{"compound": "NiRhPt", "space_group": "#8", "method": "r²SCAN", "unscreened plasma frequency [eV]": 5.27, "RMS Fermi velocity [×10⁵ m/s]": 3.55, "product of electrical resistivity ρ and carrier mean free path λ [×10⁻¹⁶ Ω m²]": 7.15, "minimum plasma frequency [eV]": 4.45, "maximum plasma energy ħω_p [eV]": 5.79, "ρλ product along the best axis [×10⁻¹⁶ Ω m²]": 6.19}
{"compound": "Pb2Fe(CN)6", "space_group": "P-3", "method": "r²SCAN+rVV10", "K_0 [GPa]": 27}
{"compound": "C12H22Br2", "space_group": "#15", "method": "r²SCAN+rVV10", "convex hull distance ΔE_hull [meV per atom]": 82, "cohesive energy per atom [eV per atom]": 4.21, "ρ_calc [g/cm3]": 1.76}
{"compound": "SrPtZnGa2", "space_group": "I-4m2", "method": "r²SCAN", "resistivity–mean free path product along the worst axis [×10⁻¹⁶ Ω m²]": 13.9}
{"compound": "CoSbO2Br", "space_group": "P21/m", "method": "r²SCAN+U+rVV10", "magnetic moment per atom [μB per atom]": 0.00}
{"compound": "PtAgAu4", "space_group": "Cmc21", "method": "r²SCAN", "Pt 5d orbital occupancy per atom": 9.2, "band center ε_5d − E_F of occupied Pt states [eV]": -2.46, "Ag 4d orbital occupancy per atom": 9.9, "band center ε_4d − E_F of occupied Ag states [eV]": -4.52, "Au 5d orbital occupancy per atom": 9.8, "band center ε_5d − E_F of occupied Au states [eV]": -4.26}
{"compound": "AgNpO2(SeO3)", "space_group": "#2", "method": "r²SCAN", "single-crystal elastic constant C44 [GPa]": 14.4, "single-crystal elastic constant C55 [GPa]": 16.7, "single-crystal elastic constant C66 [GPa]": 21.9, "single-crystal elastic constant C14 [GPa]": -1.5, "single-crystal elastic constant C15 [GPa]": 6.3, "single-crystal elastic constant C16 [GPa]": -2.7}
{"compound": "C15H10Cl2O2", "space_group": "#2", "method": "r²SCAN + SOC", "magnitude of the valence-band spin splitting [meV]": 0.00, "α (VB spin splitting) [eV Å]": 0.00, "conduction-electron spin splitting [meV]": 0.00, "spin-splitting coefficient α for conduction electrons [eV Å]": 0.00}